First-principles data

[r2SCAN+U] NiMnV2O7 in C2, #5: nearest neighbours (V–O) = 1.68 Å, nearest neighbours (Ni–O) = 2.06 Å, nearest neighbours (Mn–O) = 2.07 Å
[r2SCAN+rVV10] LaPdSb3 in Pbcm: nearest neighbours (Pd–Sb) = 2.68 Å, nearest neighbours (Sb–Sb) = 3.01 Å, nearest neighbours (La–Sb) = 3.29 Å